DFT results

Formula & Symmetry & Method & Remark & E$_{mix}$ (ref. ScZrSe$_{3}$ and ScZrS$_{3}$, both P$\bar{6}$c2) [meV atom⁻¹] \\
\hline
ordered ScZrSe$_{2.5}$S$_{0.5}$ & Pm & SCAN & doubtful: it includes the strain energy of another functional's geometry & 2.549 \\